LuCoZn (Imma) by MGGAC -> density of states within about 0.2 eV of the Fermi level 0.556 states/eV per atom
PdAl4Si (I41/amd) by SevenNet-0 (machine-learned potential) -> volume 17.8 Å³ per atom